DFT results

1. tetragonal CdZnSn2As4 (space group I-4), hydrogen interstitial: a hydrogen-like model (on r²SCAN+rVV10's band mass) (remark: a hydrogen-like estimate) energy separation between the deepest defect level and the nearest band edge 0.00 eV, donor level below the CBM 0.00 eV
2. rhombohedral GaAl6Sb7 (space group R3), hydrogen interstitial: r²SCAN+rVV10, against HSE06's band edges energy separation between the deepest defect level and the nearest band edge 0.56 eV, donor level below the CBM 1.14 eV, acceptor ionization energy ΔE_A from the valence band edge 0.56 eV, formation energy of H_i⁺ at the VBM 1.37 eV